{"formula": "Hf0.5Zr0.5O2:Eu (Pca2₁, 12.5% cation-site substitution, 3.12% of O sites vacant for charge balance)", "case": "stress-free, one quasi-random Hf14Zr14Eu4O62 cell", "xc": "r2SCAN+rVV10", "average Bader charge per Eu atom [e]": 2.21, "average Bader charge per Hf atom [e]": 2.72, "average Bader charge per Zr atom [e]": 2.68, "average Bader charge per O atom [e]": -1.36}